Calculated properties

DFT-PBE gives Hf$_{2}$Ti$_{5}$N$_{7}$ (C2/m) (ordered C2/m structure with 52% unlike-atom pairs) a V/N of 10.3 Å³ per atom.